compound	case	method	remark	core-level Ti 2p3/2 binding-energy shift (relative to the substrate's own line) [eV]	final-state (screening) part of the Ti 2p3/2 shift (relative to the substrate's own line) [eV]
clean anatase-TiO2(101) slab	surface Ti atom (bonded to 5 O, and to O of the adsorbate; 0.9 Å below the adsorbate-free surface's top heavy atom; one of 2 alike) beside intact adsorbed acetylacetone (enol), surface coverage 0.86 nm⁻²	r2SCAN ΔSCF on r2SCAN+rVV10 geometries	less sure, as electrons probably drifted into a level that the hole pulls down; less sure for a transition metal in a compound	-0.13	0.23